{"compound": "AlVGe2", "space_group": "R3m", "method": "PBEsol", "formation energy [eV per atom]": 0.1}
{"compound": "Na2InGa", "space_group": "F-43m", "method": "r2SCAN", "formation energy [eV per atom]": -0.2}
{"compound": "PdLiPt3", "space_group": "P21/m, No. 11", "method": "SCAN", "remark": "doubtful: it includes the strain energy of another functional's geometry", "formation energy [eV per atom]": -0.4}
{"compound": "Al2NiLi", "space_group": "Fm-3m, No. 225", "method": "optB88-vdW", "formation energy [eV per atom]": -0.5}
{"compound": "Ga2B3P5", "space_group": "Imm2, No. 44", "method": "RPBE", "remark": "doubtful: it includes the strain energy of another functional's geometry", "formation energy [eV per atom]": -0.2}
{"compound": "SrK4Se2F2", "space_group": "P4/mmm, No. 123", "method": "PBEsol+D3(BJ)", "remark": "doubtful: it includes the strain energy of another functional's geometry", "formation energy [eV per atom]": -1.7}
{"compound": "TlYBr4", "space_group": "Cmmm, No. 65", "method": "LDA", "formation energy [eV per atom]": -1.8}
{"compound": "Ni2IrRuSi8", "space_group": "P4/mmm, No. 123", "method": "r2SCAN", "remark": "doubtful: it includes the strain energy of another functional's geometry", "formation energy [eV per atom]": -0.4}
{"compound": "Al3Ga2In2Sb7", "space_group": "I-4m2, No. 119", "method": "PBE", "formation energy [eV per atom]": -0.2}
{"compound": "Al2ScN3", "space_group": "P3m1, No. 156", "method": "MACE-MPA-0+D3(BJ) (machine-learned potential)", "formation energy [eV per atom]": -1.5}
{"compound": "Sr2ZrRuO6", "space_group": "Pmm2", "method": "PBEsol", "remark": "doubtful: it includes the strain energy of another functional's geometry", "formation energy [eV per atom]": -2.7}
{"compound": "Ti3PtSi4", "space_group": "Pm", "method": "PET-OMat-S (machine-learned potential)", "formation energy [eV per atom]": -0.6}
{"compound": "Ti2CaSrO6", "space_group": "Cmcm, No. 63", "method": "r2SCAN", "remark": "doubtful: it includes the strain energy of another functional's geometry", "formation energy [eV per atom]": -3.5}
{"compound": "NiCo2", "space_group": "Cm, No. 8", "method": "r2SCAN", "formation energy [eV per atom]": 0.0}
{"compound": "Ta4CN2", "space_group": "I4/mmm", "method": "r2SCAN", "formation energy [eV per atom]": -0.9}
{"compound": "KAlHf2O6", "space_group": "P4/mmm", "method": "r2SCAN", "formation energy [eV per atom]": -2.7}